{"formula": "In2AlN3", "sg": "P-3m1", "case": "-1.2% uniaxial strain along [0001]", "xc": "revPBE", "m_e* [mₑ]": 0.21}